DFT results

the gas-phase dissociative ionization e⁻ + dmap → CH2NMe2⁺ + MeCHO + 2 e⁻ (parent molecule: 1-dimethylamino-2-propoxyl radical) was studied in r²SCAN-D4//ωB97X-D3(BJ) (remark: not checked against measurements), where its thermochemical threshold at 0 K equals 5.85 eV. the gas-phase dissociative ionization e⁻ + Ga(NEtMe)2 → Ga(NEtMe)⁺ + NEtMe + 2 e⁻ was studied in B2GP-PLYP-D3(BJ)//ωB97X-D3(BJ) (remark: not checked against measurements), where its thermochemical threshold at 0 K equals 8.41 eV. the process WO2H(g) + e⁻ → WO2(g) + H⁺(g) + 2e⁻ was studied in B2GP-PLYP-D3(BJ)//ωB97X-D3(BJ) (remark: not checked against measurements), where its thermochemical threshold at 0 K equals 16.86 eV. the gas-phase electron-impact dissociative ionization e + MoCl3Br → MoCl3⁺ + Br + 2e was studied in PBE0-D3(BJ)//ωB97X-D3(BJ) (remark: not checked against measurements), where its thermochemical threshold at 0 K equals 11.82 eV.